Task: estimate the DFT-PBEsol result for orthorhombic SrMg$_2$Cu in Cmcm, No. 63.
Answer: reflectivity at 589 nm 69.67 %, index of refraction n for 589 nm light 2.118, Im(ñ) at 589 nm 4.268, index of refraction n for 193 nm light 0.629 and Im(ñ) at 193 nm 1.250